We ran optB88-vdW on the neutral Sc self-interstitial in Sc6PtTe2 (P31m, #157) (27-atom host supercell) and found that its N(E) within ~0.4 eV of E_F is 1.027 states/eV per atom.
We ran DFT (PBEsol) on BaMg2N2O8 (P-3, #147) and found that its electron band mass is 0.57 m₀.
We ran HSE06+D3(BJ) on a neutral Se vacancy defect (next to 4 Zn) in Zn3In2Se6 (P3m1, #156) (33-atom host supercell) and found that its calculated largest E_g near the Fermi energy is 1.186 eV and its calculated energy of the lowest unoccupied state relative to the highest occupied state is 0.000 eV.
We ran OFR2 on As replacing Si in Au2Si (Fm-3m, #225) (1 of 16 replaced) and found that its N(E) within ~0.4 eV of E_F is 0.380 states/eV per atom.
When Ag2In2STeSe2 (C2) is calculated with PET-OMat-S (machine-learned potential), the ΔH_f is -0.39 eV per atom.
We ran HSE06 hybrid DFT on Ga7P4Sb3 (Cm) and found that its calculated energy of the lowest unoccupied state relative to the highest occupied state is 0.085 eV.
We ran HSE06 hybrid DFT on the (101) surface of Hf4CuZn (P4/mcc) (7.9 Å film) and found that its calculated VBM–CBM gap is 0.00 eV.
When Ti8Zn(110) (I4/mmm, #139) (12.2 Å slab) is calculated with r2SCAN meta-GGA, the surface energy is 2.08 J/m^2.
We ran optPBE-vdW on Hf3S (I-4, #82) and found that its volume is 19.1 A^3/atom.
When In2GaPSb2(11-20) (P3m1, #156) (8.7 Å slab) is calculated with r2SCAN+rVV10, the IP is 4.95 eV.
When TiAu9 (C2/m) is calculated with DFT-LDA (remark: doubtful: it includes the strain energy of another functional's geometry), the ΔH_f is -0.13 eV per atom.
When NaLiZnSe2(110) (C2/m, #12) (3.8 Å slab) is calculated with HISS, the IP is 6.11 eV.